- SiH$_{3}$ on Br/Mo(110) at an Br precoverage of 3.6 atoms/nm², 1.12 nm² surface supercell: rev-vdW-DF2 (remark: an adsorbed state may be short-lived) shortest bond from adsorbate Si to surface Mo 2.46 Å, shortest bond from adsorbate H to surface Mo 1.81 Å, longest Si-H bond length within the adsorbate 1.80 Å